With rev-vdW-DF2, we obtain for SiH3CH3 on F-precovered (12.3 F/nm²) Ru/Si-terminated CsCl-type RuSi(110) (surface cell area 0.97 nm²) (remark: the surface itself rearranges; the layer rearranges into a lower form than its reference; an adsorbed state may be short-lived; it may split as it lands; the layer has a lower arrangement that the search missed; may include a further rebuilding of the surface) a shortest bond from adsorbate Si to surface Ru of 2.49 Å, a shortest bond from adsorbate H to surface Ru of 1.70 Å, a longest C-H bond length within the adsorbate of 1.10 Å, a C-Si bond length within the adsorbate of 1.87 Å and a longest Si-H bond length within the adsorbate of 1.71 Å.